Simulation summary

formula & case & method & remark & initial-state chemical shift of the Ga 1s binding energy from its mean in the defect-free film [eV] & change in the atom's initial-state Ga 1s binding energy on introducing the defect [eV] \\
\hline
a-InGaO (In:Ga = 1:5) & Ga atom (neighbours O at 1.85, 1.86, 1.89, 1.91 and 2.05 Å; nearest metal Ga at 2.79 Å; 2.59 Å from the defect) at interstitial H (charge +1; as a hydroxyl; nearest metals Ga at 2.3 Å, Ga at 2.6 Å, Ga at 2.8 Å, Ga at 2.8 Å and Ga at 2.8 Å) & r2SCAN & not checked against measurements; a learned potential made the glass; without the cell's charged background, about 0.2 eV higher per unit of positive charge; with the core hole its sign may differ & 0.27 & 0.44 \\